{"compound": "LaPdAl6", "space_group": "P4/mmm", "method": "r2SCAN", "minimum Al–Al interatomic distance [Å]": 2.51, "first-neighbor distance r(Pd–Al) [Å]": 2.56, "first-neighbor distance r(La–Al) [Å]": 3.31}
{"compound": "C12H8CoN4", "space_group": "#15", "method": "r²SCAN+rVV10", "first-neighbor distance r(C–H) [Å]": 1.08, "first-neighbor distance r(C–N) [Å]": 1.34, "minimum C–C interatomic distance [Å]": 1.39, "first-neighbor distance r(Co–N) [Å]": 1.97}
{"compound": "Pd5Cu2Ga", "space_group": "#55", "method": "r2SCAN", "first-neighbor distance r(Pd–Ga) [Å]": 2.51, "first-neighbor distance r(Pd–Cu) [Å]": 2.60}
{"compound": "η-carbide Nb4Ni2C", "method": "r2SCAN", "first-neighbor distance r(Nb–C) [Å]": 2.17, "first-neighbor distance r(Nb–Ni) [Å]": 2.50}
{"compound": "Sr2ZnPoO6", "space_group": "#12", "method": "r2SCAN", "first-neighbor distance r(Po–O) [Å]": 2.04, "first-neighbor distance r(Zn–O) [Å]": 2.08, "first-neighbor distance r(Sr–O) [Å]": 2.51}
{"compound": "LiAg2PaS4", "space_group": "#10", "method": "r2SCAN", "first-neighbor distance r(Li–S) [Å]": 2.54, "first-neighbor distance r(Pa–S) [Å]": 2.57, "first-neighbor distance r(Ag–S) [Å]": 2.60}
{"compound": "ZrSiSb", "space_group": "#129", "method": "r2SCAN", "minimum Si–Si interatomic distance [Å]": 2.65, "first-neighbor distance r(Zr–Si) [Å]": 2.83, "first-neighbor distance r(Zr–Sb) [Å]": 2.95}
{"compound": "ZrTi5Ru6", "space_group": "#71", "method": "r2SCAN", "first-neighbor distance r(Ti–Ru) [Å]": 2.61, "first-neighbor distance r(Zr–Ru) [Å]": 2.71}
{"compound": "Ba4Th3PuN8", "space_group": "#166", "method": "r2SCAN", "first-neighbor distance r(Pu–N) [Å]": 2.45, "first-neighbor distance r(Th–N) [Å]": 2.49, "first-neighbor distance r(Ba–N) [Å]": 2.91}
{"compound": "C12H11BrN2O2S", "space_group": "#2", "method": "r²SCAN+rVV10", "first-neighbor distance r(H–O) [Å]": 0.98, "first-neighbor distance r(H–N) [Å]": 1.03, "first-neighbor distance r(C–H) [Å]": 1.08, "first-neighbor distance r(C–O) [Å]": 1.24, "first-neighbor distance r(C–N) [Å]": 1.33, "minimum C–C interatomic distance [Å]": 1.37}
{"compound": "NiGaGe", "space_group": "#166", "method": "r2SCAN", "first-neighbor distance r(Ni–Ge) [Å]": 2.40, "first-neighbor distance r(Ni–Ga) [Å]": 2.46}
{"compound": "C19H14NP", "space_group": "#2", "method": "r²SCAN+rVV10", "first-neighbor distance r(C–H) [Å]": 1.08, "first-neighbor distance r(C–N) [Å]": 1.16, "minimum C–C interatomic distance [Å]": 1.38, "first-neighbor distance r(C–P) [Å]": 1.82}
{"compound": "Sr2BiGaSe5", "space_group": "Cmc21", "method": "r²SCAN+rVV10", "first-neighbor distance r(Ga–Se) [Å]": 2.36, "first-neighbor distance r(Bi–Se) [Å]": 2.75, "first-neighbor distance r(Sr–Se) [Å]": 3.11}
{"compound": "YPtGa5", "space_group": "#123", "method": "r2SCAN", "first-neighbor distance r(Pt–Ga) [Å]": 2.57, "minimum Ga–Ga interatomic distance [Å]": 2.76, "first-neighbor distance r(Y–Ga) [Å]": 2.97}
{"compound": "Ca5Sb3O", "space_group": "#140", "method": "r²SCAN+rVV10", "first-neighbor distance r(Ca–O) [Å]": 2.20, "first-neighbor distance r(Ca–Sb) [Å]": 3.13}
{"compound": "V4WAl", "space_group": "#65", "method": "r2SCAN", "minimum V–V interatomic distance [Å]": 2.54, "first-neighbor distance r(V–W) [Å]": 2.65, "first-neighbor distance r(V–Al) [Å]": 2.66}
{"compound": "SrFe4Sb12", "space_group": "Im-3", "method": "r2SCAN", "first-neighbor distance r(Fe–Sb) [Å]": 2.58, "first-neighbor distance r(Sr–Sb) [Å]": 3.45}
{"compound": "Rb2PdPu3O12", "space_group": "#148", "method": "r²SCAN+U", "first-neighbor distance r(Pu–O) [Å]": 1.92, "first-neighbor distance r(Pd–O) [Å]": 1.98, "first-neighbor distance r(Rb–O) [Å]": 3.27}
{"compound": "ordered Sr0.75Ca0.25TiO3", "space_group": "#5", "method": "r2SCAN", "first-neighbor distance r(Ti–O) [Å]": 1.91, "first-neighbor distance r(Ca–O) [Å]": 2.46, "first-neighbor distance r(Sr–O) [Å]": 2.50}
{"compound": "C12H14N2O10U", "space_group": "#2", "method": "r²SCAN+rVV10", "first-neighbor distance r(H–O) [Å]": 0.97, "first-neighbor distance r(H–C) [Å]": 1.08, "first-neighbor distance r(C–O) [Å]": 1.25, "first-neighbor distance r(N–C) [Å]": 1.33, "minimum C–C interatomic distance [Å]": 1.39, "first-neighbor distance r(U–O) [Å]": 1.77}
{"compound": "Lu5Pd2Sb", "space_group": "#140", "method": "r2SCAN", "first-neighbor distance r(Lu–Pd) [Å]": 2.92, "first-neighbor distance r(Lu–Sb) [Å]": 3.18}
{"compound": "Sr5Bi3O12", "space_group": "#2", "method": "r2SCAN", "first-neighbor distance r(Bi–O) [Å]": 2.04, "first-neighbor distance r(Sr–O) [Å]": 2.39}
{"compound": "Rb2GeTe3O12", "space_group": "#166", "method": "r2SCAN", "first-neighbor distance r(Te–O) [Å]": 1.87, "first-neighbor distance r(Ge–O) [Å]": 1.88, "first-neighbor distance r(Rb–O) [Å]": 3.01}
{"compound": "Y3Zr", "space_group": "#187", "method": "r2SCAN", "first-neighbor distance r(Y–Zr) [Å]": 3.32, "minimum Y–Y interatomic distance [Å]": 3.55}
{"compound": "Y2Ti4Ga3N3", "space_group": "#15", "method": "r2SCAN", "first-neighbor distance r(Ti–N) [Å]": 2.07, "first-neighbor distance r(Y–N) [Å]": 2.40, "minimum Ga–Ga interatomic distance [Å]": 2.73}
{"compound": "Cu2MnCl4", "space_group": "#65", "method": "r²SCAN+U", "first-neighbor distance r(Cu–Cl) [Å]": 2.25, "first-neighbor distance r(Mn–Cl) [Å]": 2.47}
{"compound": "SrMo2H8", "space_group": "#8", "method": "r2SCAN", "first-neighbor distance r(Mo–H) [Å]": 1.72, "first-neighbor distance r(Sr–H) [Å]": 2.39}
{"compound": "C14H2F10N2", "space_group": "#14", "method": "r²SCAN+rVV10", "first-neighbor distance r(C–H) [Å]": 1.09, "first-neighbor distance r(C–N) [Å]": 1.29, "first-neighbor distance r(C–F) [Å]": 1.33, "minimum C–C interatomic distance [Å]": 1.38}
{"compound": "ScTi", "space_group": "#38", "method": "r2SCAN", "minimum Ti–Ti interatomic distance [Å]": 2.86, "first-neighbor distance r(Sc–Ti) [Å]": 2.98}
{"compound": "BaCo12B6", "space_group": "#166", "method": "r2SCAN", "first-neighbor distance r(Co–B) [Å]": 2.03, "first-neighbor distance r(Ba–B) [Å]": 3.11}
{"compound": "MgVB4", "space_group": "#191", "method": "r2SCAN", "minimum B–B interatomic distance [Å]": 1.73, "first-neighbor distance r(V–B) [Å]": 2.32, "first-neighbor distance r(Mg–B) [Å]": 2.51}
{"compound": "LiPd2AgH2", "space_group": "#65", "method": "r2SCAN", "first-neighbor distance r(Pd–H) [Å]": 1.97, "first-neighbor distance r(Li–H) [Å]": 2.03, "first-neighbor distance r(Ag–H) [Å]": 2.24}